Calculated properties

At the HSE06-D3(BJ)//r²SCAN+rVV10 level, the reaction O-H* + O-MoO2Cl* → (O)2MoO2* + HCl (later ligand exchange; following O-H* + MoO2Cl2 → O-MoO2Cl* + HCl; the grafted Mo is bonded to two O of the surface) on hydroxylated (-111) surface of monoclinic HfO2, bearing 2.3 terminal and 2.3 bridging OH groups per square nanometre (slab model with a 1.31 nm² lateral cell) (remark: not checked against measurements; includes a rearrangement after desorption) shows a desorption energy of the gaseous product of -1.15 eV.
According to rev-vdW-DF2 on r²SCAN+rVV10 geometries, the reaction Si-H + H2O → Si-OH + H2 of one molecule with one Si-H bond in hydrogenated amorphous silicon carbide (SiC:H) with 42% H (modelled as Si40C44H60) (at one 1.49 Å bond picked for a low transition state, with the attacked Si bonded to H at 1.49, C at 1.85, C at 1.93 and C at 1.97 Å, and the leaving H to 1 Si) (remark: not checked against measurements; the glass is a bond-switching model) has an energy of the molecule beside the bond before it reacts (relative to the free gas and the empty glass) of -0.16 eV.
According to r2SCAN meta-GGA, oxygen-vacancy–nitrogen complex near the interface of an amorphous Al2O3 film on amorphous InGaZn4O7 (in the amorphous InGaZn4O7, 1.0 Å away from interface 1) (remark: one site in one model; the glass itself may hold the carrier; includes a wider rearrangement of the stack; the same calculation in HSE06 missed its lab check) has a transition level above valence band of amorphous InGaZn4O7 (+3/+2) of 0.16 eV, a transition level above valence band of amorphous InGaZn4O7 (+2/0) of 0.37 eV and a transition level above valence band of amorphous InGaZn4O7 (+2/-1) of 0.43 eV.
At the rev-vdW-DF2//r²SCAN+rVV10 level, a neutral Si atom on Al's site in bare AlN(11-20) (simulation box cross-sectional area: 1.07 nm2) (remark: r2SCAN+rVV10 missed its lab check; includes a rearrangement of the surface; the reference has a trapped carrier, so it depends on that one's depth) shows a segregation energy from the fifth atomic layer to the fourth atomic layer (negative if favourable) of -0.21 eV.
At the PBEsol (partly with r²SCAN force constants) + T-matrix and Boltzmann transport level, niobium incorporated on the gallium sublattice in indium gallium zinc oxide [R3m] (ordered structure, charge state +2, phonon-carrier scattering neglected, directionally averaged) (remark: the same calculation in r2SCAN missed its lab check on dopants that give free carriers; the defect's scattering is probably a little low; the real, disordered material conducts heat much less well) shows a lattice thermal conductivity at 300 K (1e17 defects/cm³) of 23.2 W/(m K), a lattice thermal conductivity at 300 K (1e18 defects/cm³) of 23.2 W/(m K), a lattice thermal conductivity at 300 K (1e19 defects/cm³) of 22.9 W/(m K), a lattice thermal conductivity at 300 K (1e20 defects/cm³) of 20.8 W/(m K) and a lattice thermal conductivity at 300 K (1e21 defects/cm³) of 13.8 W/(m K).
According to r2SCAN meta-GGA, the bcc W(110) / 4 atomic planes of hcp Ti(0001) / fcc Cu(111) junction (written from the bottom layer up, lattice-matched with 10:9:12 surface cells, strains up to 2.2%, close-packed rows misoriented by 0° at the lower interface and 29° at the upper) (remark: an idealized interface) has an interlayer spacing (between the lower W and the Ti) of 2.31 Å and a shortest W-Ti distance (between the lower W and the Ti) of 2.67 Å.
At the ωB97M-V/C-PCM//B3LYP-D4 level, the aqueous cleavage of the Si-Si bond of Si(OH)-Si across the dimer of a nine-atom cage cut from Si(100) and capped with H (a cluster model of silicon) by F⁻ (3 further explicit waters, etchant at 1 mol/L, associative path) (remark: this method missed its lab check) shows a Gibbs energy of the reactant complex relative to the separated reactants (25 °C) of 20.1 kJ/mol, a Gibbs energy of the first transition state relative to the separated reactants (Si-F forms, 25 °C) of 69.4 kJ/mol, a Gibbs energy of the first intermediate relative to the separated reactants (adduct, 25 °C) of 20.9 kJ/mol, a Gibbs energy of the second transition state relative to the separated reactants (Si-Si breaks, 25 °C) of 23.7 kJ/mol, a Gibbs energy of the second intermediate relative to the separated reactants (with the bond broken and a new group on the center, 25 °C) of 8.8 kJ/mol and a Gibbs energy of the third transition state relative to the separated reactants (H transfer, 25 °C) of 25.8 kJ/mol.
At the r²SCAN-D4//ωB97X-D3(BJ) level, the product complex of the gas-phase ligand exchange Rh(acac)3 + AlH3 → RhH(acac)2 + AlH2(acac) (singlet; acac: acetylacetonate) (remark: not checked against measurements) shows an enthalpy at 298 K relative to the separated reactants of -216.7 kJ/mol.
According to r2SCAN meta-GGA, platinum dibismuthide [P31m] (relaxed using the r2SCAN functional) (remark: without dispersion, so weakly bound layers or chains may lie too far apart) has a product ρλ of resistivity and mean free path (constant mean free path, along a) of 31.6 ×10⁻¹⁶ Ω m², a product ρλ of resistivity and mean free path (constant mean free path, along c) of 25.4 ×10⁻¹⁶ Ω m² and a product ρλ of resistivity and mean free path (constant mean free path, from the conductivity's mean over directions) of 29.2 ×10⁻¹⁶ Ω m².
According to r²SCAN with HSE06 band edges, copper at an interstitial site in rutile titanium dioxide (remark: a lower state may be missing) has a zero phonon line (hole capture at charge +1) of 2.20 eV, a relaxation energy (hole capture at charge +1) of 1.02 eV, a mean phonon energy (hole capture at charge +1) of 51 meV, a classical barrier to nonradiative capture (hole capture at charge +1) of 0.34 eV and an emission width at 300 K (hole capture at charge +1) of 0.62 eV.
At the r²SCAN+rVV10 level, SiH2(NEt2)2 adsorbed on hydroxylated monoclinic ZrO2(-111), with 4.5 bridging OH per nm² (intact molecule, surface coverage 0.75 nm^-2) (remark: not checked against measurements; a bond of the surface opens) shows an adsorption energy (negative if bound) of -1.81 eV.
According to rev-vdW-DF2, SiH4(ads) → SiH3(ads) + H(ads) on hexagonal MoSi2(10-11) (Si termination) (remark: the saddle is mainly another motion than the bond's breaking) has a Si-H distance in the transition state (breaking bond) of 1.51 Å, a magnitude of the transition state's imaginary frequency (rigid slab) of 75 cm-1, a net Bader charge on the adsorbate in the transition state of -0.02 e and a zero-point correction to the forward barrier of -0.01 eV.
According to rev-vdW-DF2, one Ni atom on defect-free freestanding single-layer 1H-TaS2 (where the adatom comes to rest) has a Bader charge of Ni of 0.16 e, a Hirshfeld moment of Ni of 0.00 μB, a net spin moment of 0 μB, a shortest Ni-S distance of 2.09 Å and a shortest Ni-Ta distance of 2.65 Å.
According to PBE0-D3(BJ) on r²SCAN+rVV10 geometries, the reaction Si-O + H2O → Si-OH + H-O of one molecule with one Si-O bond in OSG (SiCOH) with one methyl group per Si atom (modeled as Si22C22O33H66) (mean value for 3 representative bonds) (remark: the same calculation in r2SCAN+rVV10 missed its lab check on reaction energies; the glass is a bond-switching model) has a reaction energy (from the free gas and the empty glass, negative if favourable) of 0.04 eV.
At the r2SCAN meta-GGA level, a defect pair of boron incorporated on the magnesium sublattice and nitrogen incorporated on the oxygen sublattice in magnesium oxide [Fm-3m] (most stable geometry for each charge state) (remark: not checked against measurements) shows a lowest principal value of the elastic dipole (positive if it expands the crystal) (charge 0) of -0.7 eV, a middle principal value of the elastic dipole (positive if it expands the crystal) (charge 0) of 1.4 eV and a highest principal value of the elastic dipole (positive if it expands the crystal) (charge 0) of 8.6 eV.
At the ωB97M-V//r²SCAN+rVV10 level, the etch step (*O)2SiF2 + H2O(g) → (*O)SiF2(OH) + *OH (H2O breaking the Si-O back bond; once the site has reacted with 1 HF) on amorphous SiO2 surface bearing 4.1 OH per square nanometre (1.45 nm² cell, Si site starting with 1.57 and 1.58 Å bonds to F and 1.59 and 1.61 Å bonds to O) (remark: not checked against measurements; one patch of a glass that a learned potential made; one site of one small amorphous model; the surface is metastable, as it has a lower form) shows an adsorption energy before reaction (negative if bound) of -0.67 eV, a reaction energy (from the separated reactants to the product) of -0.14 eV and a reaction energy (from the separated reactants to the product, at the best site found) of -0.44 eV.
At the harmonic transition-state theory on rev-vdW-DF2 level, dissociation of adsorbed AlF3 into AlF2* and F* on Al-terminated RuAl(100) (remark: this method missed its lab check on barriers) shows a log10 of the forward rate constant in s⁻¹ (200 °C) of 2.0, a log10 of the forward rate constant in s⁻¹ (300 °C) of 4.0, a log10 of the forward rate constant in s⁻¹ (400 °C) of 5.3, a log10 of the backward rate constant in s⁻¹ (300 °C, per site at unit coverages) of 8.5 and a log10 of the reaction probability per collision from the gas (300 °C) of 0.0.
At the PBEsol + dilute-defect thermodynamics level, Al on Os's site in Os2Al3 [I4/mmm] (remark: not checked against measurements) shows an effective formation energy at low temperature (stoichiometric crystal) of 1.37 eV.
At the r²SCAN+rVV10 level, Si(100)-(2×1), with one H on each dimer atom, after replacing 3.4 H per nm² by I (1.18 nm² cell) shows a mean Bader charge before the modification (surface Si bonded to 1 I of the added atoms) of 0.68 e, a mean Bader charge after the modification (surface Si bonded to 1 I of the added atoms) of 0.39 e, a mean length of the intact back bonds to Si before the modification (surface Si bonded to 1 I of the added atoms) of 2.373 Å and a mean length of the intact back bonds to Si after the modification (surface Si bonded to 1 I of the added atoms) of 2.373 Å.
At the B2GP-PLYP-D3(BJ)//ωB97X-D3(BJ) level, the gas-phase ion-pair formation e⁻ + SeCl(NMe2) → Se(NMe2)⁺ + Cl⁻ + e⁻ (remark: not checked against measurements) shows a thermochemical threshold energy at 0 K of 6.62 eV.
At the ωB97M-V//ωB97X-D3(BJ) level, gaseous Ir(acac)3 (name: tris(acetylacetonato)iridium) (remark: the ion is at best metastable) shows a C 2p share of the extra electron's orbital in the relaxed anion of 61 %, a O 2p share of the extra electron's orbital in the relaxed anion of 23 %, a H 1s share of the extra electron's orbital in the relaxed anion of 9 %, a share of the extra electron's orbital in the relaxed anion that lies outside the free atoms' occupied shells of 5 % and a root-mean-square radius of the extra electron's orbital in the relaxed anion of 2.1 Å.
At the HSE06 hybrid DFT level, a defect pair of the gallium vacancy and hydrogen at an interstitial site in zinc-blende gallium phosphide (most stable geometry for each charge state) (remark: not checked against measurements) shows a lowest principal value of the elastic dipole (positive if it expands the crystal) (charge -2, Fermi level at the valence band top) of -5.3 eV, a middle principal value of the elastic dipole (positive if it expands the crystal) (charge -2, Fermi level at the valence band top) of -2.9 eV and a highest principal value of the elastic dipole (positive if it expands the crystal) (charge -2, Fermi level at the valence band top) of -2.9 eV.
At the B2GP-PLYP-D3(BJ)//ωB97X-D3(BJ) level, the gas-phase dissociative electron attachment e⁻ + Si(NHtBu)2 → Si(NHtBu) + NHtBu⁻ (remark: not checked against measurements) shows a thermochemical threshold energy at 0 K of 3.22 eV.
At the harmonic transition-state theory on optB88-vdW//rev-vdW-DF2 level, SiClN(CH3)2(ads) → N(CH3)2(ads) + SiCl(ads) on ZrSi2(021) (Si termination, axis order c < a < b) (remark: the same calculation in rev-vdW-DF2 missed its lab check on barriers) shows a log10 of the forward rate constant in s⁻¹ (200 °C) of 9.3, a log10 of the forward rate constant in s⁻¹ (300 °C) of 10.0, a log10 of the forward rate constant in s⁻¹ (400 °C) of 10.5 and a log10 of the backward rate constant in s⁻¹ (300 °C, per site at unit coverages) of 3.4.